When the neutral Be self-interstitial (Be_i) in BeZn5S3Se3 (Cm) (36-atom cell, from the pure elements) is calculated with r2SCAN meta-GGA, the defect formation energy is 3.26 eV.
When IrB3 (P63/mmc) is calculated with DFT-LDA, the calculated band gap is 0.00 eV.
We ran HSE06+D3(BJ) on neutral antisite Se on the S sublattice (Se_S) (site 4 of 6) in TaMoS3Se (P3m1) (36-atom cell, from the pure elements) (remark: doubtful: it includes the strain energy of another functional's geometry) and found that its defect formation energy is 0.29 eV.
When a slab model of the (001) surface of Co2PtNi2 (about 8 Å thick ({110} on the underlying tetragonal axes), with Pd for the outermost Co) is calculated with r2SCAN meta-GGA, the net moment is 0.87 μB/atom.